| Formula | Symmetry | System | Theory | E_surf [J m⁻²] |
|---|---|---|---|---|
| BaSrF₂ | #166 | (112̄0) slab, film 11.0 angstroms in thickness | PET-MAD-S 1.6 (machine-learned potential) | 0.41 |